DFT results

## Pb4Sn2Sb2O13 [C2221]
the study of doping limits (r2SCAN, against HSE06's band edges) results
p-type Fermi level limit above E_v: 1.65 eV
n-type doping limit (E_CBM − E_F): -0.69 eV